compound, symmetry, case, theory, remark, result
AuAgCs₂I₃Cl₃, No. 38, "Amm2 ordered phase, 33% dissimilar pairs", r2SCAN, doubtful: it includes the strain energy of another functional's geometry, ΔE vs. Fmm2 order -5.171 meV per atom
hcp rhodium, No. 194, under 1.5 GPa pressure, GFN1-xTB (tight binding), -, lowest q = 0 optical phonon frequency ν_opt (minus sign if imaginary) 93.73 1/cm
HfZrTaNb2N5, Imm2, -, PW91, -, N(E) within ~0.2 eV of EF 0.391 states/eV per atom
ordered CdS₀.₅Se₀.₅, No. 156, constrained to the Hg₂SSe lattice, revPBE+D3(BJ), -, theoretical energy gap 0.80 eV
YRbOS, No. 25, -, MACE-MPA-0 (machine-learned potential), -, formation energy -2.12 eV/atom
fluorite-type nickel disilicide, -, -, LDA, -, lowest q = 0 optical phonon frequency ν_opt (minus sign if imaginary) 314.1 1/cm
Ga₅InSe₄S₂, No. 8, biaxially strained by +3.6% in the (100) plane, PBE+D3(BJ), -, hole effective mass (harmonic mean over directions) 0.213 m0; total energy per atom referenced to zero strain 8.454 meV per atom; direction-averaged in-plane stress σip (positive for tension) 1.367 GPa
β-sodium disulfide, -, biaxially strained by +1% in the (0001) plane, r2SCAN, -, me* 0.55 m0